Simulation summary

Task: estimate the PBEsol result for costibite cobalt sulfoantimonide in Pmn2_1 (biaxial ε∥ = -2%, (100) plane).
Answer: calculated band gap 0.00 eV
Experimentally, CoSbS (Pbca) has a band gap of 0.69 eV (undoped, from high-temperature resistivity, Arrhenius fit of resistivity).